Calculations on ZrAuAl₂ in P4/mmm with PBEsol yield a compression modulus of 129 GPa. With PET-OMat-S (machine-learned potential), we obtain for Mg₂CoCu₃ in R3̄m a compression modulus of 98 GPa. Calculations on Pd4Zn2CdSn in P4/mmm with PBEsol yield a compression modulus of 150 GPa. With HSE06, we obtain for PtPdAgIn in Pmmm a compression modulus of 148 GPa. With PBEsol, we obtain for CdHg₃SeTe₃ in Amm2 a compression modulus of 44 GPa. With PBEsol, we obtain for Ag₂ZnSnSe₃S in Cm a compression modulus of 58 GPa. Calculations on MgBeZn2O4 in I-42m with PBEsol yield a compression modulus of 153 GPa. Calculations on AsSCl in P6₃mc with LDA yield a compression modulus of 34 GPa. With PBEsol, we obtain for TiTaIr2 in Pm a compression modulus of 247 GPa. Calculations on AuGaS₂ in R3̄m with LDA yield a compression modulus of 90 GPa. With PBEsol, we obtain for CuAgSiSe3 in P21 a compression modulus of 66 GPa. Calculations on In2BiSbS6 in Pmn21 with MACE-MPA-0 (machine-learned potential) yield a compression modulus of 17 GPa. Calculations on In₆SbAs₅ in Cm with PET-MAD-S 1.6 (machine-learned potential) yield a compression modulus of 48 GPa. Calculations on NbPt in P4/mmm with PBEsol yield a compression modulus of 259 GPa. Calculations on Hf₂ZrRh in P4/mmm with PBEsol yield a compression modulus of 135 GPa. Calculations on LiScRhAs in F4̄3m with PET-MAD-S 1.6 (machine-learned potential) yield a compression modulus of 124 GPa. With r2SCAN, we obtain for Ba₂Au₃Ge in Pmm2 a compression modulus of 51 GPa. Calculations on YO₂ in C2/m with PBEsol yield a compression modulus of 152 GPa. Calculations on AuSnAs in P3m1 with HSE12s yield a compression modulus of 83 GPa. Calculations on beta-strontium bromide in Fm3̄m with PET-OMAD-S (machine-learned potential) yield a compression modulus of 30 GPa. Calculations on Sr₂CuAg in P4/mmm with PET-OMAD-S (machine-learned potential) yield a compression modulus of 32 GPa. Calculations on InGa2Al2P5 in Imm2 with r2SCAN yield a compression modulus of 85 GPa. With PET-MAD-S 1.6 (machine-learned potential), we obtain for Li4AuNI2 in Immm a compression modulus of 29 GPa. Calculations on Y₄GaPS₂ in P2/m with PET-OMat-S (machine-learned potential) yield a compression modulus of 76 GPa. Calculations on LuScSi₂O₇ in C2 with MACE-MPA-0 (machine-learned potential) yield a compression modulus of 153 GPa. Calculations on Sc₅AlN₆ in Cmmm with PBEsol yield a compression modulus of 215 GPa. Calculations on Sc₃CuO in Pm3̄m with HSE06 yield a compression modulus of 109 GPa. With optB88-vdW, we obtain for La3AlS in Pm-3m a compression modulus of 54 GPa. Calculations on ZrCuGa2 in P4/nmm with PBEsol yield a compression modulus of 113 GPa. Calculations on Nb3V2CN4 in P3m1 with PET-OMat-S (machine-learned potential) yield a compression modulus of 315 GPa. With PBEsol, we obtain for InSn3 in I4/mmm a compression modulus of 53 GPa. Calculations on NaAlHf₂O₆ in R3 with PBEsol yield a compression modulus of 158 GPa.